Simulation summary

NbLaCa<sub>2</sub>O<sub>6</sub> (R3, no. 146) / DFT (PBEsol) / elastic stiffness coefficient c<sub>13</sub> 79.24 GPa / elastic stiffness coefficient c<sub>33</sub> 149.5 GPa / elastic stiffness coefficient c<sub>44</sub> 47.08 GPa / Poisson's ratio from the Hill-averaged bulk and shear moduli 0.322 / v<sub>L</sub> (polycrystal) 6.245 km/s / transverse elastic wave velocity in the polycrystal 3.198 km/s
Zr2SiN (R-3m) / DFT (LDA) / elastic stiffness coefficient c<sub>13</sub> 151.2 GPa / elastic stiffness coefficient c<sub>33</sub> 248.3 GPa / elastic stiffness coefficient c<sub>44</sub> 62.04 GPa / Poisson's ratio from the Hill-averaged bulk and shear moduli 0.360 / v<sub>L</sub> (polycrystal) 6.281 km/s / transverse elastic wave velocity in the polycrystal 2.937 km/s
Pt2CdCu (P4mm) / DFT (PBEsol) / elastic stiffness coefficient c<sub>13</sub> 161.4 GPa / elastic stiffness coefficient c<sub>33</sub> 208.7 GPa / elastic stiffness coefficient c<sub>44</sub> 80.37 GPa / directionally averaged bare plasma frequency 6.470 eV / intraband plasma frequency ω<sub>p</sub> (E ∥ ab) 6.844 eV / bare c-axis plasma frequency ω<sub>p</sub>,c 5.647 eV
PtAg (P-6m2) / DFT (r2SCAN) / elastic stiffness coefficient c<sub>13</sub> 113.1 GPa / elastic stiffness coefficient c<sub>33</sub> 273.7 GPa / elastic stiffness coefficient c<sub>44</sub> 32.99 GPa / Poisson's ratio from the Hill-averaged bulk and shear moduli 0.352 / v<sub>L</sub> (polycrystal) 4.077 km/s / transverse elastic wave velocity in the polycrystal 1.948 km/s
NiRh<sub>2</sub>Hf (P4/mmm, no. 123) / DFT (PBEsol) / elastic stiffness coefficient c<sub>13</sub> 184.7 GPa / elastic stiffness coefficient c<sub>33</sub> 332.6 GPa / elastic stiffness coefficient c<sub>44</sub> 141.4 GPa / Poisson's ratio from the Hill-averaged bulk and shear moduli 0.287 / v<sub>L</sub> (polycrystal) 5.402 km/s / transverse elastic wave velocity in the polycrystal 2.951 km/s
MoTiS<sub>3</sub>Te (P3m1, no. 156) / rVV10 / elastic stiffness coefficient c<sub>13</sub> 15.20 GPa / elastic stiffness coefficient c<sub>33</sub> 58.68 GPa / elastic stiffness coefficient c<sub>44</sub> 6.92 GPa / highest spin moment of any atom 0.100 Bohr magnetons / Poisson's ratio from the Hill-averaged bulk and shear moduli 0.302
Cd3Zn2S3Se2 (R3m) / DFT (PBEsol) / elastic stiffness coefficient c<sub>13</sub> 43.08 GPa / elastic stiffness coefficient c<sub>33</sub> 107.4 GPa / elastic stiffness coefficient c<sub>44</sub> 17.86 GPa / Poisson's ratio from the Hill-averaged bulk and shear moduli 0.350 / v<sub>L</sub> (polycrystal) 4.245 km/s / transverse elastic wave velocity in the polycrystal 2.040 km/s
AlScBiLaO<sub>6</sub> (R3, no. 146) / DFT (PBEsol) / elastic stiffness coefficient c<sub>13</sub> 90.28 GPa / elastic stiffness coefficient c<sub>33</sub> 250.2 GPa / elastic stiffness coefficient c<sub>44</sub> 74.50 GPa / Poisson's ratio from the Hill-averaged bulk and shear moduli 0.280 / v<sub>L</sub> (polycrystal) 6.109 km/s / transverse elastic wave velocity in the polycrystal 3.377 km/s
AsSCl (P3m1, no. 156) / HSE06+D3(BJ) / elastic stiffness coefficient c<sub>13</sub> 11.61 GPa / elastic stiffness coefficient c<sub>33</sub> 36.10 GPa / elastic stiffness coefficient c<sub>44</sub> 11.12 GPa / Poisson's ratio from the Hill-averaged bulk and shear moduli 0.272
Zr<sub>2</sub>MgC (R-3m, no. 166) / DFT (PBEsol) / elastic stiffness coefficient c<sub>13</sub> 35.07 GPa / elastic stiffness coefficient c<sub>33</sub> 146.8 GPa / elastic stiffness coefficient c<sub>44</sub> 40.74 GPa / directionally averaged bare plasma frequency 2.914 eV / bare c-axis plasma frequency ω<sub>p</sub>,c 2.241 eV / orientation-averaged ρλ product 27.27 10⁻¹⁶ Ω m²
ScNaS<sub>2</sub> (P-3m1, no. 164) / DFT (PBEsol) / elastic stiffness coefficient c<sub>13</sub> 21.24 GPa / elastic stiffness coefficient c<sub>33</sub> 102.8 GPa / elastic stiffness coefficient c<sub>44</sub> 24.58 GPa / Poisson's ratio from the Hill-averaged bulk and shear moduli 0.245 / v<sub>L</sub> (polycrystal) 6.017 km/s / transverse elastic wave velocity in the polycrystal 3.498 km/s
Cu<sub>2</sub>NiCa (R3m, no. 160) / hybrid DFT (HSE06) / elastic stiffness coefficient c<sub>13</sub> 21.59 GPa / elastic stiffness coefficient c<sub>33</sub> 89.84 GPa / elastic stiffness coefficient c<sub>44</sub> 13.37 GPa / Poisson's ratio from the Hill-averaged bulk and shear moduli 0.309 / v<sub>L</sub> (polycrystal) 4.315 km/s / transverse elastic wave velocity in the polycrystal 2.268 km/s
Au<sub>3</sub>VY<sub>2</sub> (R-3m, no. 166) / DFT (PBEsol) / elastic stiffness coefficient c<sub>13</sub> 82.16 GPa / elastic stiffness coefficient c<sub>33</sub> 186.4 GPa / elastic stiffness coefficient c<sub>44</sub> 43.09 GPa / highest spin moment of any atom 2.250 Bohr magnetons / Poisson's ratio from the Hill-averaged bulk and shear moduli 0.347 / v<sub>L</sub> (polycrystal) 3.708 km/s
InAgPdBa (R3m, no. 160) / DFT (PBEsol) / elastic stiffness coefficient c<sub>13</sub> 22.90 GPa / elastic stiffness coefficient c<sub>33</sub> 60.20 GPa / elastic stiffness coefficient c<sub>44</sub> 13.57 GPa / directionally averaged bare plasma frequency 4.884 eV / intraband plasma frequency ω<sub>p</sub> (E ∥ ab) 5.685 eV / bare c-axis plasma frequency ω<sub>p</sub>,c 2.630 eV
MgAg2SnS4 (P-42m) / SOGGA / elastic stiffness coefficient c<sub>13</sub> 56.54 GPa / elastic stiffness coefficient c<sub>33</sub> 75.86 GPa / elastic stiffness coefficient c<sub>44</sub> 20.99 GPa / Poisson's ratio from the Hill-averaged bulk and shear moduli 0.391 / v<sub>L</sub> (polycrystal) 4.326 km/s / transverse elastic wave velocity in the polycrystal 1.832 km/s
Ru2GaP (P4/mmm) / vdW-DF2 / elastic stiffness coefficient c<sub>13</sub> 101.0 GPa / elastic stiffness coefficient c<sub>33</sub> 266.0 GPa / elastic stiffness coefficient c<sub>44</sub> 25.96 GPa / Poisson's ratio from the Hill-averaged bulk and shear moduli 0.369 / v<sub>L</sub> (polycrystal) 5.075 km/s / transverse elastic wave velocity in the polycrystal 2.313 km/s